Ta5Mo4 (space group I4/mmm)
functional: EAM (force field)
softest optical mode frequency at q = 0 (negative if unstable): 73.06 cm-1

CoFeMnPd (space group P4mm)
functional: BLYP
net spin moment: 1.69 μB/atom

Cd3RhYZn (space group R3m)
functional: PET-OMat-S (machine-learned potential)
bulk elastic modulus: 85 GPa

GaIn2La3 (space group P-3m1), (10-10) facet, 4.7 Å film
functional: DFT-PBEsol
specific surface energy: 0.98 J/m²

Mg2Pd (space group I4/mcm), (101) facet, 6.3 Å film
functional: DFT-HSE06
work function φ: 3.83 eV

CaGe4In2Ir4 (space group I-42m)
functional: DFT-r2SCAN
calculated minimum direct energy gap: 0.681 eV

tungsten diphosphide (WP2) (space group C2/m), rhodium replacing tungsten (RhW), 1 in 12
functional: DFT-PBEsol
ΔE_sub: 0.48 eV

IrTi (space group Cmcm), (010) facet, 12.2 Å film
functional: SevenNet-l3i5 (machine-learned potential)
specific surface energy: 1.48 J/m²

hafnium ditelluride (HfTe2) (space group R-3m), two-dimensional crystal, 1 layer
functional: MS2
remark: doubtful
work function φ: 4.85 eV

Al4CoCuRu2 (space group P4mm), (110) facet, 8.4 Å film
functional: DFT-r2SCAN
electronic density of states near the Fermi level (within about 0.2 eV): 0.500 states/eV per atom
electron spin polarization in an energy window around EF: -8.75 %
highest spin magnetic moment among all atomic sites: 1.112 Bohr magnetons

copper indium sulfide (CuInS2) (space group Pna21), (010) facet, 3.9 Å film
functional: DFT-HSE06
specific surface energy: 0.39 J/m²

infinite-layer barium cuprate, neutral barium monovacancy (VBa), 32-atom cell
functional: DFT-HSE06
electronic density of states near the Fermi level (within about 0.4 eV): 0.208 states/eV per atom